{"formula": "Ga-jadeite (NaGaSi₂O₆)", "case": "+2.25% uniaxial strain along [010], other dimensions held", "xc": "PET-OMat-S+D3(BJ) (machine-learned potential)", "strain energy [meV atom⁻¹]": 3.192, "longitudinal stress in uniaxial tension (+) or compression (−) [GPa]": 4.181}
{"formula": "WMo2S6", "sg": "Cm", "xc": "GFN1-xTB (tight binding)", "calculated direct gap Eg,dir [eV]": 1.630}
{"formula": "Pb2SeTe", "sg": "Pm", "case": "+1.5% biaxial strain in the (010) plane", "xc": "DFT (PBE)", "reciprocal of the direction-averaged inverse hole effective mass [m0]": 0.189, "average in-plane stress (tensile positive) [GPa]": 0.783}
{"formula": "orthorhombic Ga₂AlNP₂", "sg": "Imm2", "xc": "DFT (PBEsol)", "unit-cell edge length a [Å]": 3.614, "b [Å]": 3.667, "length of lattice vector c [Å]": 15.03, "mass per unit volume [g/cc]": 4.041, "average distance from each atom to its closest neighbor [Å]": 2.160}
{"formula": "hexagonal ordered W₀.₅Mo₀.₅N", "sg": "P6̄m2", "xc": "PET-OMat-S (machine-learned potential)", "configurational energy relative to the ordered P3m1 structure containing 6% unlike pairs [meV atom⁻¹]": -2.560}
{"formula": "Ge4SeTe3", "sg": "C2/m", "xc": "GLLB-SC", "remark": "doubtful", "reciprocal of the direction-averaged inverse hole effective mass [m0]": 0.041}
{"formula": "Rh3Co3Al2", "sg": "P-6m2", "xc": "vdW-DF2", "D(E) averaged from about 0.2 eV below to about 0.2 eV above EF [states/eV per atom]": 1.421, "spin polarization ratio near the Fermi energy [%]": -55.45, "maximum spin magnetic moment on a single atom [μ_B]": 1.651}
{"formula": "BaSrTi2O6", "sg": "Amm2", "case": "+2.4% biaxial strain in the (001) plane", "xc": "DFT (PBEsol)", "largest O–ligand distance in the first coordination shell [Å]": 2.103, "lattice strain Δd/d0 of the (001) planes [%]": -1.228}
{"formula": "rutile tin dioxide", "sg": "P4₂/mnm", "xc": "DFT (PBE)", "remark": "without LO-TO splitting", "highest-frequency Γ mode without LO–TO splitting [cm⁻¹]": 685, "experiment": "highest zone-centre phonon 776 cm⁻¹ (rutile, B2g Raman)"}
{"formula": "rhombohedral ruthenium(III) oxide", "sg": "R3̄c", "xc": "SCAN", "D(E) averaged from about 0.2 eV below to about 0.2 eV above EF [states/eV per atom]": 0.471}
{"formula": "cubic TaGe", "sg": "F4̄3m", "xc": "PET-MAD-S 1.6 (machine-learned potential)", "remark": "doubtful: the cell is unstable against strain in DFT", "elastic stiffness c11 [GPa]": 82.92, "elastic stiffness c12 [GPa]": 93.50, "elastic stiffness c44 [GPa]": -21.45}
{"formula": "orthorhombic silver telluride", "sg": "Cmce", "xc": "r2SCAN meta-GGA", "D(E) averaged from about 0.2 eV below to about 0.2 eV above EF [states/eV per atom]": 0.062, "ΔE relative to P21/c [meV atom⁻¹]": 40.79}
{"formula": "orthorhombic ordered Al₀.₅Ga₀.₅P₀.₂₅Sb₀.₇₅", "sg": "Amm2", "case": "at 1 GPa", "xc": "HSE06@PBE", "calculated direct gap Eg,dir [eV]": 0.841}
{"formula": "tetragonal La₂ScTiO₆", "sg": "P4/mmm", "case": "at 6 GPa", "xc": "DFT (PBE)", "remark": "doubtful", "maximum spin magnetic moment on a single atom [μ_B]": 0.136}
{"formula": "cubic Co₂₀Ga₃C₆", "sg": "Fm3̄m", "xc": "DFT (PBE)", "mean atomic volume [Å3/atom]": 9.6}
{"formula": "orthorhombic Ti₂PtNiSi₂", "sg": "Pmn2₁", "case": "+0.75% biaxial strain in the (010) plane", "xc": "SevenNet-l3i5 (machine-learned potential)", "mean atomic volume [Å3/atom]": 14.3}